Q: What does vdW-DF3-opt1 give for Cu₄Zn₂Si₂S₆TeSe (No. 6) (remark: doubtful: it includes the strain energy of another functional's geometry)?
A: The energy of mixing from Cu2ZnSiS3Te and Cu2ZnSiS3Se in the Cc structure is -0.079 meV/atom.